First-principles data

[r2SCAN-D4//ωB97X-D3(BJ)] gas-phase dissociative ionization e⁻ + BF3(py) → BF3 + pyridine⁺ + 2 e⁻, py: pyridine (remark: not checked against measurements): thermochemical threshold energy at 0 K = 9.86 eV
[DFT (r2SCAN)] GaAl7N8 (space group Cm), Mo on Al's site, an ordered alloy, on the 4b site with 4 N neighbours at a mean 1.89 Å (remark: this charge state isn't settled): distance from the Mo atom to its nearest neighbour, N (charge 0) = 2.05 Å, displacement of the Mo atom from the lattice site (charge 0) = 0.12 Å, distance from the Mo atom to its nearest neighbour, N (charge -1) = 2.08 Å, displacement of the Mo atom from the lattice site (charge -1) = 0.18 Å
[r2SCAN on HSE06 geometries] gallium nitride GaN, As(N)–V(N), charge 0, spin 1/2, about Cs symmetry, nucleus: Ga with 2 N at 1.96 to 1.97 Å, 1 As at 2.31 Å and 1 Ga at 2.61 Å, 3.15 Å from the atom with the most spin (remark: the isotropic part lacks core polarization; in a test radical the isotropic part was over 25% off the all-electron value): isotropic ⁶⁹Ga hyperfine coupling a = 1065 MHz, axial ⁶⁹Ga hyperfine coupling b (A∥ = a + 2b) = 34.4 MHz
[binary-encounter-Bethe (BEB) theory on Hartree-Fock orbitals with an ωB97M-V threshold] gaseous S2Cl2, name: disulfur dichloride: peak total electron-impact ionization cross section = 12.6 Å²
[rev-vdW-DF2//r2SCAN+rVV10] amorphous HfO2 with 6.7 OH per 100 Å² of surface, reaction Hf(NMe2)4 → HfC8H24N4(H)* (in which the surface's O-H bond parts, with what it took from the surface in brackets; Hf(NMe2)4 = tetrakis(dimethylamido)hafnium) at a full inhibitor layer of aniline (bound by aniline + OH* → C6H6N* + H2O; 4.2 per nm²), 1.19 nm² supercell (remark: not checked against measurements; one patch of a glass that a learned potential made): transition-state energy (relative to the separated reactants) = 0.94 eV, activation barrier (from the adsorbed state) = 1.57 eV, shift of the transition-state energy by the inhibitor (inhibited less uninhibited surface, each at its best site) = 2.81 eV
[r2SCAN+rVV10] Cu adatom on freestanding pristine 1H-MoS2 monolayer, biaxially stretched by 6%, at its adsorption site (remark: this method missed its lab check): distance from the sheet's mid-plane = 2.57 Å
[LAK on r2SCAN geometries] F-43m 3C-SiC with 0.926% Sn occupancy of the C site (4.5×10²⁰ cm⁻³), periodically doped with neutral impurities, r2SCAN cell parameters from before doping, excluding SOC (remark: not checked against measurements): theoretical band gap of the undoped host = 2.135 eV
[ωB97M-V//ωB97X-D3(BJ)] gas-phase reaction RuO4 + SiH3OH → RuO3(OSiH3)(OH), second reactant: a molecular model of a lone silanol, in its smallest model; surface modeled: silica (remark: not checked against measurements): activation enthalpy at 298 K (from separated reactants, singlet path) = 119.1 kJ/mol